Compound, Symmetry, Case, Theory, Remark, κL ∥ a (within one 100 nm grain) [W/(m K)], Lattice contribution to the thermal conductivity along b within one grain of size 100 nm [W/(m K)], Grain-interior phonon thermal conductivity parallel to c at 100 nm grain size [W/(m K)]
Ta2FePtSn2, #122, at 300 K, r²SCAN, -, 5.9, 5.9, 5.1
AuPO4, C2/c, at 600 K, r²SCAN, -, 4.9, 1.8, 4.2
M′-type NdTaO4, -, at 600 K, r²SCAN, -, 3.1, 2.4, 3.2
alpha-Gd2Si2O7, -, at 300 K, r²SCAN, -, 1.6, 1.7, 1.3
HgCdS2, Pmn21, at 300 K, r2SCAN+rVV10, -, 1.1, 0.58, 0.86
MgGa2O4, #91, at 300 K, r²SCAN, -, 9.5, 9.5, 10
ST12 Ge, -, at 300 K, r²SCAN, -, 6.1, 6.1, 3.9
gamma-Zn3(PO4)2, P21/c, at 300 K, r²SCAN, -, 1.5, 0.91, 1.4
Cu2(AsO4)Cl, P21/m, at 300 K, r²SCAN, -, 1.6, 2.4, 3.0
AgTiTeO6, C2/c, at 300 K, r²SCAN, -, 5.9, 4.7, 2.6
PrScO3, #62, at 600 K, r²SCAN, -, 2.1, 2.2, 2.3
SrCaGa2N2, P4mm, at 300 K, r²SCAN, "metallic, and in good metals electrons carry most of the heat; the lattice part leaves out scattering by electrons, so may be too high", 2.5, 2.5, 1.4
ScSiTe3, P-31m, at 600 K, r2SCAN+rVV10, -, 2.3, 2.3, 0.46
CsNaSe, #129, at 300 K, r2SCAN+rVV10, -, 1.2, 1.2, 0.71
Pd2SnO6, #12, at 600 K, r2SCAN+rVV10, -, 9.0, 27, 7.7
MnSnTeO6, #163, at 600 K, r2SCAN+U, -, 3.5, 3.5, 2.0
Mn2TeS6, #12, at 300 K, r2SCAN+rVV10, -, 2.7, 11, 2.7
La2ZnS4, #62, at 600 K, r2SCAN+rVV10, -, 0.70, 1.1, 0.91
BaCdP2O7, #2, at 300 K, r²SCAN, -, 1.3, 0.86, 0.96
K3Fe2Se4, #62, at 300 K, r2SCAN+rVV10, -, 0.52, 0.78, 0.52
Ca2MgRuO6, #14, at 600 K, r²SCAN, -, 2.3, 2.3, 2.6
ordered LiNbSe0.5S1.5, #156, at 300 K, r²SCAN, -, 10, 10, 0.85
SrVMoO6, #1, at 300 K, r2SCAN+U, -, 3.0, 2.9, 1.5
Y2Te4O11, #15, at 600 K, r²SCAN, -, 1.8, 1.4, 1.3
LaYO2Te, #107, at 300 K, r²SCAN, -, 5.4, 5.4, 1.6
Rb2WS4, #62, at 300 K, r2SCAN+rVV10, -, 0.36, 0.48, 0.31
ZnSiP, #8, at 300 K, r2SCAN+rVV10, -, 10, 14, 2.4
La2FeGeO6, #2, at 300 K, r2SCAN+U, -, 2.3, 2.2, 2.0
Mn2CoGa, Imm2, at 300 K, r²SCAN, "metallic, and in good metals electrons carry most of the heat; the lattice part leaves out scattering by electrons, so may be too high", 13, 12, 9.9
Mg2Al3TiS8, R-3m, at 600 K, r²SCAN, -, 2.9, 2.9, 2.8
Li3CeSb2, #164, at 300 K, r²SCAN, -, 3.5, 3.5, 2.5
SrMn2S4, Fdd2, at 300 K, r²SCAN, -, 2.1, 1.3, 1.6